First-principles data

wurtzite beryllium telluride, temperature: 300, bands: hse06, carriers: holes, doping: 19 | strained cells' stresses (r²SCAN) | P-wave modulus (AMSET input) 116 GPa
paraelectric lithium tantalate | r²SCAN+rVV10 | magnetic moment per atom 0.00 μB/atom